Q: What does rev-vdW-DF2 give for SiI$_{2}$ adsorbed on the Si-terminated NbSi$_{2}$(10$\bar{1}$2) surface precovered with 15.6 Si atoms/nm² (1.53 nm² of surface per periodic cell) (remark: the surface itself rearranges; the layer rearranges into a lower form than its reference; an adsorbed state may be short-lived; the layer has a lower arrangement that the search missed; the layer is metastable)?
A: The minimum adsorbate–surface I–Si distance is 2.90 angstrom, the shortest bond between an Si atom of the adsorbate and an Si atom of the surface is 2.40 angstrom and the d$_{max}$(I-Si) within the adsorbate is 2.64 angstrom.

Q: What does rev-vdW-DF2 give for atomic I adsorbed on Si-terminated tetragonal MoSi2(112) precovered with 4.0 PF3 per nm² (1.24 nm² cell) (remark: the layer rearranges into a lower form than its reference; an adsorbed state may be short-lived; the layer has a lower arrangement that the search missed; the search may have missed a lower arrangement of the layer)?
A: The minimum adsorbate–surface I–Si distance is 2.55 angstrom.